rev-vdW-DF2 predicts that solid Ti(C7H9N)Br4 (C7H9N has SMILES Cc1cccc(C)n1) (molecular crystal, C2, Z = 2 (primitive cell)) has a mean Ti-Br bond length of 2.414 Å, a mean Ti-N bond length of 2.189 Å, a shortest intermolecular Br-H contact of 2.87 Å, a shortest intermolecular Br-C contact of 3.49 Å and a shortest intermolecular H-H contact of 2.65 Å. PBEsol on HSE06 geometries predicts that the model's 13 Si atoms bonded to four O in the amorphous SiO2 on the channel's lower face in a stack of HfO2/SiO2 on Si0.75Ge0.25(001) pseudomorphically strained to Si (remark: atoms' shifts narrowly missed their lab check; one small model of the interface; the alloy is an ordered stand-in; the frozen core made Si's shifts 12% too large in test molecules; includes this model's interface dipole) has a mean initial-state Si 2p binding-energy shift (relative to the mean line inside the Si0.75Ge0.25) of 1.54 eV, a lowest initial-state Si 2p binding-energy shift (relative to the mean line inside the Si0.75Ge0.25) of 0.72 eV and a highest initial-state Si 2p binding-energy shift (relative to the mean line inside the Si0.75Ge0.25) of 2.31 eV. r2SCAN+rVV10 predicts that Ge-doped tetragonal Hf0.5Zr0.5O2 (P42/nmc) with 6.25% of the cation sites substituted (in-plane lattice fixed to the polar phase's (001) plane at -2% biaxial strain, most stable orientation of this phase, one Hf15Zr15Ge2O64 special quasirandom structure) has a mean Born effective charge of Ge of 3.92 e, a mean Born effective charge of Hf of 5.32 e, a mean Born effective charge of Zr of 5.39 e and a mean Born effective charge of O of -2.63 e. r2SCAN+rVV10 gives an O atom (in OH; bonded to H, and to 3 Ta of the surface) of reacted acetic acid (split into C2H3O (on Ta) and OH (on Ta)) on pristine Ta(110) (0.81 nm⁻² coverage) (remark: other products may be lower) a bond length O-H of 0.96 Å, a shortest bond length O-Ta (to the surface) of 2.20 Å, a longest bond length O-Ta (to the surface) of 2.28 Å and a height above the adsorbate-free surface's top heavy atom of 1.4 Å. ωB97M(2)//PBE0-D3(BJ) gives the gas-phase reaction SiCl3(NHtBu) → SiCl3(NH2) + Me2C=CH2 (remark: not checked against measurements) an activation enthalpy at 298 K (one step) of 277.2 kJ/mol. r²SCAN gives interstitial O in amorphous In-Ga-Zn oxide (In:Ga:Zn = 1:3:6) (at a site where it rests at charge 0 as a peroxide ion, with O bonded to Ga at 1.92 Å, Zn at 2.13 Å, Zn at 2.19 Å, and O bonded to Zn at 2.08 Å, Ga at 2.08 Å) (remark: a learned potential made the glass; not checked against measurements, and a related check on crystals missed; a single hole may be bound too weakly; one site in one model; includes a lasting rearrangement of the glass; a lower form of another sort isn't counted; the holes would rather be in the valence band) an effective correlation energy U of -0.61 eV. optB88-vdW//r2SCAN+rVV10 predicts that isopropoxodimethylaluminium adsorbed on amorphous HfO2 with 6.7 OH per nm² (1.19 nm² cell) (remark: not checked against measurements; includes a rearrangement of the surface; one patch of a glass that a learned potential made) has a molecular adsorption energy (negative if bound) of -2.66 eV. PBEsol ΔSCF on r2SCAN+rVV10 geometries gives an O atom (in C6H20HfN3O3Zr; bonded to H and Zr; accepting an H bond from O) of the adsorbed product of the step Zr-O-H* + Hf(NMe2)4 → Zr-O-Hf(NMe2)3* + HNMe2 (earlier: ZrCl4 binds at O-H and loses Cl as HCl, then H2O replaces the grafted group's Cl with OH, releasing HCl (three times)) on α-cristobalite SiO2 (101) with silanol number αOH = 4.9 nm⁻² (single silanols) (0.61 nm⁻² coverage) (remark: not checked against measurements; the product may have lower forms) a core-level O 1s binding-energy shift (relative to O bonded to 2 H in gaseous H2O) of -2.10 eV.